{"compound": "Ir4Ni", "space_group": "R-3m", "system": "(0001) surface, 10.7 Å film", "method": "HSE06", "computed band-gap energy [eV]": 0.0}
{"compound": "strontium hexafluorotitanate", "space_group": "R-3m, no. 166", "system": "(11-20) face, 7.2 Å film", "method": "PBEsol", "EA [eV]": 4.6}
{"compound": "BaPt2Zn4", "system": "(100) film, about 8 Å thick (on the ordered crystal's own axes), with Mg for the outermost Zn", "method": "HSE06", "computed band-gap energy [eV]": 0.0}
{"compound": "La4PtSSeTe", "space_group": "Imma, no. 74", "method": "r²SCAN", "computed band-gap energy [eV]": 0.0}